Calculated properties

formula & space group & functional & result & measured \\
\hline
α-Na$_2$MoO$_4$ & - & DFT (r2SCAN) & density 3.67 g/cm3; energy relative to the most stable decomposition products -103 meV per atom; crystal binding energy relative to isolated atoms 4.97 eV atom⁻¹ & density 3.6 g/cm³ (cubic, H1_1 type) \\
LiBi$_2$O$_5$(OH) & P1, #1 & r2SCAN+rVV10 & cell volume per atom 13 Å3/atom & - \\
Rb$_2$Zn$_3$S$_4$ & Ibam, #72 & hybrid DFT (HSE06) & calculated smallest valence-to-conduction band separation at the same k-point 3.74 eV; density 3.72 g/cm3; energy relative to the most stable decomposition products -21 meV per atom & - \\
BaMnO2 & Pna21 & r2SCAN+U & density 5.13 g/cm3 & - \\